Simulation summary

Calculations on the recoil ejection of GeF from the surface of p(2×2)-reconstructed Ge(100) slab (initially adsorbate-free, tilted dimers) with F added at a surface density of 9.4 nm⁻² (kick along the outward normal to the group GeF as a whole, which has 2 Ge-Ge and 2 Ge-F bonds to the surface and whose Ge lies 1.73 Å below the highest atom, 1.28 nm² cell at 0 K, one trajectory after a recoil of 5.927 eV) with r2SCAN molecular dynamics yield a rise of the GeF (at 15.57 fs) of 0.53 Å, a rise of the GeF (at 32.73 fs) of 1.04 Å, a rise of the GeF (at 52.3 fs) of 1.53 Å, a rise of the GeF (at 75.19 fs) of 2.06 Å, a rise of the GeF (at 98.07 fs) of 2.56 Å and a rise of the GeF (at 120.95 fs) of 3.01 Å.